Q: What does r²SCAN+rVV10 give for Bi₄Pb₅Ge₂Te₁₃ [P1̄]?
A: The bulk modulus B0 is 32 GPa.

Q: What does HSE06 give for CaSnC₂O₆ [P1]?
A: The calculated smallest direct band-gap energy Eg,dir is 5.09 eV and the crystallographic density Dx is 3.57 g/cm^3.

Q: What does phonons alone in PBEsol, at 300 K give for intermetallic RuRh₃Be₁₆Al₄ [P4̄3m]?
A: The 300 K mean free path of conduction electrons is 18.4 nm.

Q: What does r²SCAN give for SrSc2O4 [Cmcm]?
A: The cell volume per atom is 12.6 Å3/atom.

Task: estimate the r²SCAN result for the (011̄5) surface of calcium yttrium hafnium nitride (CaYHf₂N₄) [R3̄m].
Answer: WF 2.05 eV

Q: What does r²SCAN give for the (110) surface of lithium scandium iridium antimonide (LiScIrSb) [F4̄3m]?
A: The surface energy per unit area is 1.14 J m⁻².

Task: estimate the r²SCAN result for scandium gallium rhodium oxide (ScGa₂RhO₆) [P2₁/m].
Answer: crystallographic density Dx 5.59 g/cm^3, energy relative to competing phases 23 meV per atom and cohesion energy 5.43 eV/atom

Q: What does r²SCAN give for La3Ti2Ge2Si2N11 [Pba2]?
A: The ΔHf is -1.27 eV/atom.

Q: What does r²SCAN+U give for SnTi₄Cu₅Na₁₀O₂₀ [C2/m] (remark: the magnetic order is undecided)?
A: The highest magnetic moment on any atom is 0.69 μ_B, the magnetization is 0.14 T and the energy of the lowest non-ferromagnetic order relative to the ferromagnetic state is 0.0 meV per magnetic atom.

Task: estimate the r²SCAN result for AuI [P42/ncm].
Answer: magnetic moment per atom 0.00 μB per atom

Q: What does anisotropic Eliashberg theory in r²SCAN give for neodymium zinc silicide (NdZn₂Si₂) [I4/mmm]?
A: The Tc (anisotropic Eliashberg, r2SCAN) is 1.0 K.

Task: estimate the r²SCAN+D4 result for AsTe₂ [P3̄m1].
Answer: ΔHf 0.09 eV/atom